Simulation summary

transition-state theory on rev-vdW-DF2//r2SCAN+rVV10 run on bare Cu(111), imidazole adsorbed, 0.88 nm² cell (remark: this method missed its lab check on desorption) finished: Arrhenius activation energy for molecular desorption (250 °C) = 0.71 eV, log10 k_des (k_des in s⁻¹) for desorption of the intact molecule at 150 °C = 8.1, log10 k_des (k_des in s⁻¹) for desorption of the intact molecule at 250 °C = 9.7, log10 k_des (k_des in s⁻¹) for desorption of the intact molecule at 350 °C = 10.8, log10 k_des (k_des in s⁻¹) for desorption of the intact molecule at 450 °C = 11.5
transition-state theory on ωB97M-V//r2SCAN+rVV10 run on amorphous Si3N4 with 4.3 NH2 and 4.3 NH per nm², Mo(CO)6 adsorbed on a full inhibitor layer of HCOOH (bound by HCOOH + NH2* → CHO2* + NH3; 4.3 per nm²), 1.16 nm² cell (remark: not checked against measurements; one patch of a glass that a learned potential made; the slab has a lower form; with estimated vibrations) finished: Arrhenius activation energy for molecular desorption (250 °C) = 0.50 eV, log10 k_des (k_des in s⁻¹) for desorption of the intact molecule at 150 °C = 10.4, log10 k_des (k_des in s⁻¹) for desorption of the intact molecule at 250 °C = 11.6, log10 k_des (k_des in s⁻¹) for desorption of the intact molecule at 350 °C = 12.3
transition-state theory on HSE06-D3(BJ)//r2SCAN+rVV10 run on amorphous SiO2 surface bearing 4.1 OH groups per nm², MoCl5 adsorbed on a full inhibitor layer of trimethoxy(phenyl)silane (bound by SiPh(OMe)3 + H* → SiC8H11O2* + CH4O; 2.1 per nm²), 1.45 nm² supercell (remark: not checked against measurements; one patch of a glass that a learned potential made; the slab has a lower form; with estimated vibrations) finished: Arrhenius activation energy for molecular desorption (400 °C) = 0.66 eV, log10 k_des (k_des in s⁻¹) for desorption of the intact molecule at 250 °C = 10.1, log10 k_des (k_des in s⁻¹) for desorption of the intact molecule at 400 °C = 11.6, log10 k_des (k_des in s⁻¹) for desorption of the intact molecule at 550 °C = 12.5
transition-state theory on rev-vdW-DF2//r2SCAN+rVV10 run on amorphous Al2O3 with 7.2 OH per nm², MoOCl4 adsorbed on a full inhibitor layer of bis(dimethylamino)dimethylsilane (bound by SiMe2(NMe2)2 + H* → SiC4H12N* + C2H7N; 1.8 per nm²), 1.11 nm² cell (remark: not checked against measurements; one patch of a glass that a learned potential made; the slab has a lower form; with estimated vibrations) finished: Arrhenius activation energy for molecular desorption (400 °C) = 0.53 eV, log10 k_des (k_des in s⁻¹) for desorption of the intact molecule at 250 °C = 11.4, log10 k_des (k_des in s⁻¹) for desorption of the intact molecule at 400 °C = 12.6
transition-state theory on optB88-vdW//r2SCAN+rVV10 run on clean Ru(0001) surface, MoO2Cl2 adsorbed on a full inhibitor layer of acetic acid (bound by AcOH → C2H3O2* + ½ H2; 7.6 per nm²), less one molecule per cell,, 1.57 nm² supercell (remark: not checked against measurements; the adsorbed precursor is ionized, so this holds only at about one per cell; with estimated vibrations) finished: Arrhenius activation energy for molecular desorption (400 °C) = 0.62 eV, log10 k_des (k_des in s⁻¹) for desorption of the intact molecule at 250 °C = 10.4, log10 k_des (k_des in s⁻¹) for desorption of the intact molecule at 400 °C = 11.8, log10 k_des (k_des in s⁻¹) for desorption of the intact molecule at 550 °C = 12.6
transition-state theory on HSE06-D3(BJ)//r2SCAN+rVV10 run on amorphous HfO2 surface bearing 6.7 OH groups per nm², iodoethane adsorbed, 1.19 nm² supercell (remark: not checked against measurements; one patch of a glass that a learned potential made) finished: Arrhenius activation energy for molecular desorption (250 °C) = 0.92 eV, log10 k_des (k_des in s⁻¹) for desorption of the intact molecule at 150 °C = 5.3, log10 k_des (k_des in s⁻¹) for desorption of the intact molecule at 250 °C = 7.4, log10 k_des (k_des in s⁻¹) for desorption of the intact molecule at 350 °C = 8.8, log10 k_des (k_des in s⁻¹) for desorption of the intact molecule at 450 °C = 9.8
transition-state theory on rev-vdW-DF2//r2SCAN+rVV10 run on pristine (100) surface of TiN, bis(ethylbenzene)molybdenum adsorbed on a full inhibitor layer of butanal (bound by butanal → C4H7O* + ½ H2; 5.6 per nm²), less one molecule per cell,, 1.78 nm² supercell (remark: not checked against measurements; with estimated vibrations) finished: Arrhenius activation energy for molecular desorption (250 °C) = 0.65 eV, log10 k_des (k_des in s⁻¹) for desorption of the intact molecule at 150 °C = 10.7, log10 k_des (k_des in s⁻¹) for desorption of the intact molecule at 250 °C = 12.2
transition-state theory on rev-vdW-DF2//r2SCAN+rVV10 run on clean Mo(110) surface, MoCl5 adsorbed on a full inhibitor layer of methanesulfonic acid (bound by MeSO3H → CH3SO3* + ½ H2; 5.9 per nm²), less one molecule per cell,, 1.54 nm² supercell (remark: not checked against measurements; each molecule is taken to wait as the bound ion; the adsorbed precursor is ionized, so this holds only at about one per cell; the reference layer relaxed to a lower form; with estimated vibrations) finished: Arrhenius activation energy for molecular desorption (400 °C) = 2.28 eV, log10 k_des (k_des in s⁻¹) for desorption of the intact molecule at 250 °C = -5.1, log10 k_des (k_des in s⁻¹) for desorption of the intact molecule at 400 °C = -0.2, log10 k_des (k_des in s⁻¹) for desorption of the intact molecule at 550 °C = 2.9
transition-state theory on optB88-vdW//r2SCAN+rVV10 run on bare W(110), methoxo(methyl)bis(methylcyclopentadienyl)hafnium adsorbed, 1.13 nm² cell (remark: not checked against measurements; crowded by its periodic images; the adsorbed molecule has a nearly broken bond) finished: Arrhenius activation energy for molecular desorption (250 °C) = 2.53 eV, log10 k_des (k_des in s⁻¹) for desorption of the intact molecule at 150 °C = -8.7, log10 k_des (k_des in s⁻¹) for desorption of the intact molecule at 250 °C = -2.9, log10 k_des (k_des in s⁻¹) for desorption of the intact molecule at 350 °C = 1.0, log10 k_des (k_des in s⁻¹) for desorption of the intact molecule at 450 °C = 3.8
transition-state theory on optB88-vdW//r2SCAN+rVV10 run on Cu2O(100) with 5.6 bridging OH per 100 Å² (model for the native oxide on copper), acetylacetone (enol) adsorbed, 1.43 nm² supercell (remark: not checked against measurements) finished: Arrhenius activation energy for molecular desorption (250 °C) = 0.82 eV, log10 k_des (k_des in s⁻¹) for desorption of the intact molecule at 150 °C = 8.0, log10 k_des (k_des in s⁻¹) for desorption of the intact molecule at 250 °C = 9.9, log10 k_des (k_des in s⁻¹) for desorption of the intact molecule at 350 °C = 11.1, log10 k_des (k_des in s⁻¹) for desorption of the intact molecule at 450 °C = 12.0
transition-state theory on r2SCAN+rVV10 run on amorphous MoO3 surface bearing 4.1 OH groups per square nanometer, a model of the native oxide on Mo metal, tetrakis(dimethylamido)hafnium adsorbed on a full inhibitor layer of (dimethylamino)trimethylsilane (bound by SiMe3(NMe2) + H* → SiC3H9* + C2H7N; 2.7 per nm²), 1.46 nm² supercell (remark: not checked against measurements; one patch of a glass that a learned potential made; with estimated vibrations) finished: Arrhenius activation energy for molecular desorption (250 °C) = 0.69 eV, log10 of the pre-exponential factor for molecular desorption in s⁻¹ at 250 °C = 19.1, log10 k_des (k_des in s⁻¹) for desorption of the intact molecule at 150 °C = 10.8, log10 k_des (k_des in s⁻¹) for desorption of the intact molecule at 250 °C = 12.4